Computed values

Task: estimate the PBEsol ΔSCF on r2SCAN+rVV10 geometries result for a surface Zr atom (bonded to 6 O, and to C of the adsorbate; 1.6 Å below the adsorbate-free surface's top heavy atom) beside intact adsorbed Pt(MeCp)Me3 on hydroxylated monoclinic ZrO2 (-111) facet with 4.5 μ-OH groups per nm² (surface concentration Γ = 0.75 nm⁻²) (remark: its lab check passed, but had no case like this; its calibration, in a metal, may not carry over; less sure for a transition metal in a compound).
Answer: Zr 3d5/2 core ionization energy (relative to the vacuum level of the surface with no adsorbate, calibrated using one experimental peak) 185.51 eV